Calculated properties

Sr$_{3}$Zn$_{6}$Sb$_{5}$As (space group P31m, trigonal) by DFT-PBEsol → volume 25.7 Å³/atom
GaAlP2 (space group P3m1), Zn substituting for Al, 1 in 9 by revPBE+D3 (remark: doubtful: it includes the strain energy of another functional's geometry) → substitution energy 1.17 eV